According to GLLB-SC, ordered AlP0.875As0.125 [Cm, No. 8] has a calculated direct gap Eg,dir of 1.235 eV. At the GGA-PBE level, Zr2N2O [I4/mmm, No. 139] shows a calculated direct gap Eg,dir of 1.921 eV. At the PBEsol0 level, WMoSTe3 [P3m1] (+1% biaxial strain in the (0001) plane) (remark: doubtful: the step to a band edge, which was taken from another method's bands, may not hold here) shows a calculated direct gap Eg,dir of 1.342 eV. At the PBE+D3(BJ) level, Ga4TeSeS2 [P3m1, No. 156] (remark: doubtful: the gap is so narrow that the bands may be crossed or inverted) shows a calculated direct gap Eg,dir of 0.086 eV.